With r2SCAN+rVV10, we obtain for the ligand transfer F* + Hacac → acac* + HF, which hands acac to a top Zr atom (originally bonded to 6 F) on β-ZrF4(100) (1.54 nm² cell) a length of the newly formed O-Zr bond in the product of 2.12 Å.